{"formula": "α-cristobalite SiO2(101) surface with 4.9 single silanol groups per nm²", "case": "loss peak (mostly the O-H stretch of weakly hydrogen-bonded OH bonded to Si; the higher in wavenumber of 2 such) in the infrared difference spectrum (after less before, reacting groups only, field normal to the surface, 20 cm-1 line width) of the step O-H* + SiMe2(NMe2)2 → O-SiMe2(NMe2)* + HNMe2, 1.6 nm² per periodic cell", "xc": "r²SCAN+rVV10", "remark": "not checked against measurements; the product may have lower forms", "infrared intensity lost (per cell, as that of one line of the same height) [km/mol]": 8.4}